Simulation summary

According to transition-state theory on HSE06-D3(BJ)//r2SCAN+rVV10, the reaction Ru(EtCp)* + H2 → RuH* + EtCpH on AlN(0001), with NH2 on three in four of the top Al atoms and NH3 on the rest, carrying the product of N-H* + Ru(EtCp)(dmpd) → N-Ru(EtCp)* + Hdmpd (1.00 nm² cell, gas at 10 Pa) (remark: not checked against measurements; a structure isn't fully relaxed; the polar slab has an unscreened field; the precursor's own reaction is doubtful) has an Arrhenius activation energy for product desorption into the gas phase at 250 °C of 1.86 eV and a base-10 logarithm of the product desorption rate constant in s⁻¹ at 250 °C of 0.6.